{"compound": "amorphous HfO₂ bearing 6.7 OH groups per square nanometer", "system": "surface Hf atom (bonded to 6 O, and to F of the adsorbate; 3.2 Å below the adsorbate-free surface's top heavy atom; one of 2 alike) beside intact adsorbed HfF4, surface concentration Γ = 0.84 nm⁻²", "method": "PBEsol ΔSCF on r2SCAN+rVV10 geometries", "remark": "its lab check passed, but had no case like this; one small patch, and a learned potential made the glass; less sure for a transition metal in a compound", "core-level Hf 4f7/2 binding-energy shift (relative to the substrate's own line) [eV]": 0.43}